First-principles data

When Mg6TiO8 (Fm-3m) is calculated with HSE06, the theoretical smallest direct gap is 5.500 eV.

We ran r2SCAN on Zr2CO (#123) and found that its density is 6.990 g/cm³, its mean distance to the nearest neighbour is 2.316 Å, its mean distance from C to its 6 nearest neighbours is 2.321 Å and its mean distance from O to its 6 nearest neighbours is 2.321 Å.